SiBr3CH3 adsorbed on the Si-terminated Mo3Si(110) surface by r2SCAN+rVV10//rev-vdW-DF2 (remark: the same calculation in rev-vdW-DF2 missed its lab check on binding energies; an adsorbed state has a lower form, perhaps behind a barrier) → adsorption Gibbs free energy ΔG_ads(T, p) at T = 200 °C and p = 10 Pa, harmonic approximation 0.60 eV, adsorption Gibbs free energy ΔG_ads(T, p) at T = 300 °C and p = 10 Pa, harmonic approximation 0.86 eV, adsorption Gibbs free energy ΔG_ads(T, p) at T = 400 °C and p = 10 Pa, harmonic approximation 1.11 eV
electron-induced dipolar dissociation of gaseous TaCl3Br into Cl⁻ and TaCl2Br⁺ by r2SCAN-D4//ωB97X-D3(BJ) (remark: not checked against measurements) → 0 K thermochemical threshold energy 8.27 eV
amorphous Ga-Zn-O with Ga:Zn = 5:1, Ga atom (bonded to 5 O; 3.92 Å from the defect) at an O vacancy holding one H (charge -1; as H on metal; the missing O was bonded to 2 Ga and 1 Zn; nearest metals Ga at 1.2 Å, Ga at 1.8 Å, Zn at 2.5 Å, Ga at 3.3 Å and Ga at 3.3 Å) by r2SCAN (remark: not checked against measurements; a learned potential made the glass; metals trap two of the electrons, and in HSE06 such forms are almost never as stable as charge +1; without the cell's charged background, about 0.2 eV higher per unit of positive charge; with the core hole its sign may differ) → Ga 1s BE shift (initial state only) vs. mean Ga BE of the defect-free film -0.12 eV, initial-state gallium 1s core-electron binding energy minus that of the same atom without the defect -0.25 eV
the gas-phase dissociation TaCl4(NC4H8) → TaCl3(NC4H8) + Cl, ligand: pyrrolidino by r2SCAN-D4//ωB97X-D3(BJ) (remark: not checked against measurements) → ΔE_diss(0 K) 4.04 eV
gas-phase dissociative ionization e⁻ + Cp → C5H4⁺ (SMILES [C]1C=CC=C1) + H + 2 e⁻, parent molecule: cyclopentadienyl radical by r2SCAN-D4//ωB97X-D3(BJ) (remark: not checked against measurements) → 0 K thermochemical threshold energy 13.07 eV
hydrogenated amorphous silicon carbonitride (a-SiCN:H, 39 at.% H, Si36N22C28H54 cell), reaction Si-N + HBr → Si-Br + H-N of one molecule with one Si-N bond, one typical site, r(Si–N) = 1.77 Å, CN of attacked Si = 1 N + 3 C, CN of leaving N = 3 Si, θ(Si–N–Si) = 113°, 119° from the reacting bond by r2SCAN+rVV10 (remark: the glass is a bond-switching model) → reaction-energy zero-point correction ΔZPE (free gas and pristine glass as reference) 0.14 eV
amorphous Ga-Zn oxide (Ga:Zn = 1:1), Zn atom (neighbours O at 1.85 and 2.04 Å; nearest metal Ga at 2.76 Å; 2.39 Å from the defect) with the most spin in its sphere at an O vacancy holding one H (charge 0; as H on metal; the missing O was bonded to 2 Ga and 1 Zn; nearest metals Ga at 1.8 Å, Ga at 2.0 Å, Zn at 2.4 Å, Ga at 3.6 Å and Ga at 3.7 Å) by r2SCAN (remark: not checked against measurements; a learned potential made the glass; the isotropic part lacks core polarization; this form is never the stable one in HSE06) → zinc-67 isotropic hyperfine constant 685 MHz, ⁶⁷Zn hyperfine coupling A_xx (smallest-magnitude principal value) 673 MHz, intermediate-magnitude principal value of the ⁶⁷Zn hyperfine tensor 675 MHz, ⁶⁷Zn HFC tensor principal value of greatest magnitude 707 MHz
Ru(Me-amd)2(CO)2 adsorbed on Al-terminated RuAl(100), Me-amd: N,N'-dimethylacetamidinate by rev-vdW-DF2 → ZPE change on adsorption -0.02 eV, sum of net atomic Bader charges over the adsorbate -2.20 e, adsorption-induced work function change at a coverage of one adsorbate per 1.61 nm² -0.57 eV, highest harmonic wavenumber of the adsorbate 3057 cm^-1
AlHBr adsorbed on the Al-terminated Al3Ti(110) surface by optB88-vdW//rev-vdW-DF2 (remark: the same calculation in rev-vdW-DF2 missed its lab check) → formation energy from bulk Al and gaseous HBr -2.06 eV
hydrogen-covered (0001) surface of 4H-SiC, neutral P atom on C's site, simulation cell of area 0.98 nm² by RPBE//r2SCAN+rVV10 (remark: r2SCAN+rVV10 missed its lab check; a state is metallic, and so sensitive to the k-mesh) → segregation energy from the sixth atomic layer to the second atomic layer (negative if favourable) -0.56 eV, segregation energy from the sixth atomic layer to the fourth atomic layer (negative if favourable) -0.12 eV
aluminum (Al) (space group Fm-3m, No. 225), Au_{Al} by r2SCAN → defect relaxation volume (216-site supercell) 0.6 Å³, shortest defect–Al distance 2.84 Å
ScCo2Si2 (space group I4/mmm, No. 139) by RPBE + Boltzmann transport (remark: the same calculation in r2SCAN missed its lab check) → a-axis phonon-limited resistivity at 373 K 31.1 μΩ-cm, phonon-limited electrical resistivity along c at 373 K 14.7 μΩ-cm, orientationally averaged phonon-limited resistivity at 373 K 22.7 μΩ-cm
tungsten mononitride (WN) (space group Pm-3m, No. 221), Mn_{W} by PBEsol on r2SCAN geometries → local magnetic moment on Mn 1.20 μ_B
short-circuited Pt(110)/wurtzite AlN(0001)/Pt(110) capacitor, t_FE = 8 cation layers, Pt (FCC) strained to match the FE, single domain, abrupt metal/FE interfaces by LDA on r2SCAN+rVV10 geometries (remark: the same calculation in HSE06 missed its lab check; an electrode reconstructed) → electron barrier Φ_e at the interface with negative bound polarization charge 3.15 eV, Φ_n (P pointing toward the interface) 2.99 eV, depth of the valence-band maximum below the electrode Fermi level (P away from the interface) 1.17 eV, Φ_p (P pointing toward the interface) 1.33 eV
germanium (Ge), Mo_{Ge}, neutral defect with 2 unpaired electrons by PBEsol (partly with r2SCAN force constants) + T-matrix and Boltzmann transport (remark: the same calculation in r2SCAN missed its lab check; leaves out scattering by the defect's spin or reorientation; from a small supercell, whose images affect the defect strongly; the host's gap nearly or wholly closes in this functional) → phonon thermal conductivity at 300 K and a defect density of 1 × 10¹⁷ cm⁻³ 49.8 W m-1 K-1, phonon thermal conductivity at 300 K and a defect density of 1 × 10¹⁸ cm⁻³ 49.2 W m-1 K-1, lattice thermal conductivity κ_l (300 K, 1e19 defects/cm³) 44.9 W m-1 K-1, κ_latt(300 K) at a defect concentration of 1×10²⁰ cm⁻³ 31.2 W m-1 K-1, phononic thermal conductivity at 300 K with 1 × 10²¹ defects per cubic centimetre 14.2 W m-1 K-1
amorphous SiO2 with 4.1 OH per nm², etch step (*O)3SiF + H2O(g) + H2O(g) → (*O)2SiF(OH) + *OH + H2O(g) (H2O breaking the Si-O back bond, with a second H2O as the proton's relay), at the Si that starts bonded to F at 1.58, O at 1.60, O at 1.61 and O at 1.63 Å, whose 1.61 Å bond breaks, 1.45 nm² cell by HSE06-D3(BJ)//r2SCAN+rVV10 (remark: not checked against measurements; one patch of a glass that a learned potential made; one site of one small amorphous model; the reference surface relaxed to a lower form; the surface is metastable, as it has a lower form) → pre-reaction coadsorption energy of the two molecules (negative values indicate binding) -1.15 eV
zirconium diboride (ZrB2) (space group P6/mmm, No. 191), Al_{Zr} by optB86b-vdW on r2SCAN geometries (remark: not checked against measurements; may not be converged with the cell's size) → solution energy of Al relative to bulk Al and bulk Zr 3.54 eV
neutral Ti atom interacting with a neutral Cd atom in vacuum, lowest-lying state found, taken as positive with the positive pole at Cd by scalar-relativistic r2SCAN → dipole moment at R = 2.2 Å -0.74 D, dipole moment at R = 2.4 Å -0.70 D, dipole moment at R = 2.6 Å -0.72 D
unsupported ultrathin film of rutile-phase TiO2 (P42/mnm) consisting of 6 cation planes parallel to (101), in-plane lattice: relaxed, reference area: as cut, surfaces: bare by r2SCAN+rVV10 (remark: not checked against measurements) → cation Bader charge averaged over cation layer 1 on both sides (layer 1 = outermost) 2.29 e, cation Bader charge averaged over cation layer 2 on both sides (layer 1 = outermost) 2.35 e, cation Bader charge averaged over cation layer 3 on both sides (layer 1 = outermost) 2.36 e
amorphous Zr2Al2O7, reaction Al-O + NH3 → Al-NH2 + H-O of one molecule with one Al-O bond, mean over 3 typical bonds by PBE0-D3(BJ) on r2SCAN+rVV10 geometries (remark: barely checked against measurements; a learned potential made the glass; probably about 0.2 eV too low, to judge by coupled cluster on molecules; the search is unsure in glasses with a metal; at some sites the attacked bond doesn't fully break; at some sites it includes a lasting rearrangement of the glass) → transition-state energy relative to the gas-phase molecule and pristine glass 2.30 eV
P42/nmc-phase Hf0.5Zr0.5O2(100) slab between two Ti-terminated TiN(111) contacts held at the same potential, 8 cation planes thick, ordered alloy, clamped to the polar phase's lattice, pseudocubic indices, fourfold axis in the plane along the polar phase's long axis, rock-salt TiN strained to fit the film, abrupt single-domain model by RPBE on r2SCAN+rVV10 geometries (remark: the same calculation in HSE06 missed its lab check) → n-type Schottky barrier height Φ_Bn (mean of the two interfaces) 0.49 eV, hole barrier height averaged over both interfaces 3.87 eV
bare (111) face of copper, tricarbonyl(2,3-dimethylbutadiene)ruthenium adsorbed on a full inhibitor layer of 3-hexyne (bound by hexyne → C6H9* + ½ H2; 2.7 per nm²), less one molecule per cell,, supercell area of 1.48 nm² by r2SCAN+rVV10 → closest approach of the molecule's H to any surface Cu atom 2.69 Å, h(Ru) of the precursor above the uppermost heavy atom of the unperturbed layer 1.5 Å, sum of the Bader net atomic charges over the adsorbed molecule -0.05 e
H2O on clean monoclinic ZrO2(-111), intact molecule, surface coverage 0.75 nm^-2 by r2SCAN+rVV10 (remark: at best metastable, as a reacted form is lower in r2SCAN+rVV10) → deformation energy of the surface 0.35 eV, molecular deformation energy on adsorption 0.15 eV, E_int between the deformed adsorbate and surface -1.84 eV, nonlocal dispersion contribution to the adsorption energy -0.15 eV, ZPE change on adsorption 0.09 eV, highest harmonic vibrational frequency of the adsorbate 3813 cm^-1
Mo(CH3C(CH2)(CH3)N)((CH3)3CN) adsorbed on Si-terminated tetragonal MoSi2(112) by optB88-vdW//rev-vdW-DF2 (remark: the same calculation in rev-vdW-DF2 missed its lab check) → formation energy ΔE_f with respect to solid molybdenum and gaseous CH4, NH3 and H2 3.77 eV